| Crystal | Symmetry | System | Functional | Calculated band gap [eV] |
|---|---|---|---|---|
| hexagonal TiMo₂ | P6₃/mmc | on the lattice of TiCr2 | rMS-RPBEl | 0.00 |
| orthorhombic Ag₂SiTe₃ | Imm2 | - | SCAN+rVV10 | 0.00 |